Simulation summary

Compound & Case & Theory & Remark & Atoms-in-molecules (AIM) charge on Ru in the ground state [e] & Final-state Bader charge of Ru, including the core-hole charge [e] \\
\hline
H/Ru(0001) (1 ML, fcc hollow) & surface Ru atom (bonded to 2 H and 9 Ru, and to N of the adsorbate; 0.2 Å above the adsorbate-free surface's top heavy atom) beside reacted Sn(NMe2)4 (split into C6H18N3Sn (on Ru) and C2H7N (with H from the slab, with no bond to the surface)), adsorbed at a surface density of 0.99 × 10¹⁴ per cm² & r2SCAN on r2SCAN+rVV10 geometries & other products may be lower & 0.27 & -0.04 \\